Simulation summary

r2SCAN+U run on rhombohedral KLi2FeF6 [R3] (remark: the magnetic order is undecided) finished: maximum atomic magnetic moment μ_max = 4.09 μB, net magnetization = 0.47 T, energy of the lowest non-ferromagnetic order relative to the ferromagnetic state = 0.0 meV per magnetic atom
r2SCAN+rVV10 run on tetragonal Sc7Ru6N2 [I4/mmm] finished: V/N = 14.8 Å^3/atom
r2SCAN+rVV10 run on orthorhombic Zn2PoO3Br2 [Pccn] finished: ε_s = 11.9
r2SCAN+rVV10 with independent particles and HSE06's gap, where absorption reaches 1 per μm run on rhombohedral K2Sn2O3, gap: HSE06, wavelength: 589, thickness: 500 finished: E(α = 1 μm⁻¹) = 1.66 eV